{"formula": "LaB3O6", "sg": "C2/c", "case": "temperature: 300", "xc": "Boltzmann equation in PET-MAD, on a structure that the potential relaxed and DFT didn't", "mean lattice thermal conductivity at 300 K by the Boltzmann equation in a learned potential [W/(m K)]": 4.39, "lattice thermal conductivity in its best direction at 300 K by the Boltzmann equation in a learned potential [W/(m K)]": 8.26, "lattice thermal conductivity in its worst direction at 300 K by the Boltzmann equation in a learned potential [W/(m K)]": 2.22, "ratio of the best direction's lattice thermal conductivity to the worst's at 300 K by the Boltzmann equation in a learned potential": 3.73, "mean lattice thermal conductivity with one isotope of each element at 300 K by the Boltzmann equation in a learned potential [W/(m K)]": 4.48, "mean width of the phonons, as a share of their frequency, at 300 K by the Boltzmann equation in a learned potential [%]": 2.15}